Computed values

When BaHg2CoO5 (space group No. 140) is calculated with r2SCAN, the net magnetic moment μ is 0.00 μB/atom.

When ordered Hg0.5Cd0.5S (space group No. 160) is calculated with r²SCAN+rVV10, the net magnetic moment μ is 0.00 μB/atom.

When WBO3 (space group No. 167) is calculated with r2SCAN, the net magnetic moment μ is 0.00 μB/atom.

When YNiAs (space group No. 129) is calculated with PBE, the net magnetic moment μ is 0.00 μB/atom.

We ran r²SCAN+U on Mn2VO6 (space group No. 4) (remark: the magnetic order is undecided) and found that its net magnetic moment μ is 0.78 μB/atom.

When MnO2 (space group No. 162) is calculated with r²SCAN+U, the net magnetic moment μ is 0.00 μB/atom.

We ran r²SCAN+rVV10 on MgSnSeBr2 (space group No. 63) and found that its net magnetic moment μ is 0.00 μB/atom.

We ran r2SCAN on NaBF4 (space group No. 62) and found that its net magnetic moment μ is 0.00 μB/atom.

We ran r²SCAN+rVV10 on YIn3Cl6 (space group No. 14) and found that its net magnetic moment μ is 0.00 μB/atom.

We ran r²SCAN+rVV10 on ordered KI0.5Br0.5 (space group No. 225) and found that its net magnetic moment μ is 0.00 μB/atom.

When Hg2ICl (space group P3m1) is calculated with r²SCAN+rVV10, the net magnetic moment μ is 0.00 μB/atom.

We ran r²SCAN+rVV10 on Sr2CrVO6 (space group Fm-3m) and found that its net magnetic moment μ is 0.00 μB/atom.

When TaMn6Ir6 (space group No. 139) is calculated with r2SCAN, the net magnetic moment μ is 0.00 μB/atom.

When SiP2 (space group Cmm2) is calculated with r²SCAN+rVV10, the net magnetic moment μ is 0.00 μB/atom.

We ran r2SCAN on Cs2LaLuO4 (space group No. 12) and found that its net magnetic moment μ is 0.00 μB/atom.

When Fe2B7 (space group No. 12) is calculated with r2SCAN (remark: the magnetic order is undecided), the net magnetic moment μ is 0.12 μB/atom.